DFT results

4H-zinc selenide by DFT (LDA) → harmonic average of the effective mass of holes over crystal directions 0.237 m_0; vs measured: ZnSe (F-43m): hole mass = 0.6 m_e (density-of-states)
C<sub>4</sub>Cs<sub>4</sub>PdPt (space group #164), 1 + 1 superlattice by DFT-PBE (remark: doubtful) → harmonic average of the effective mass of holes over crystal directions 0.507 m_0